Compound, System, Theory, Remark, Result
bilayer of H-MoSTe (S-Mo-Te from the bottom) on H-MoSTe (Te-Mo-S from the bottom) in AbA AbA stacking, "sites labeled bottom to top, uppercase for anions and lowercase for cations", HSE06-D3(BJ) on r2SCAN+rVV10 geometries, "not checked against measurements; sensitive to the layer spacing, which this method didn't relax", energy relative to AbA BcB stacking 143.20 meV per unit cell
"MoSSe homobilayer stacked AbA AbA, atomic sequence Se-Mo-S-S-Mo-Se from the bottom", "strain: +2% biaxial, stacking order: bottom → top, anions: uppercase", rev-vdW-DF2, not checked against measurements; sensitive to the choice of valence shells, energy relative to AbA BcB stacking 84.35 meV per unit cell; interlayer spacing between the facing atomic planes 3.617 Å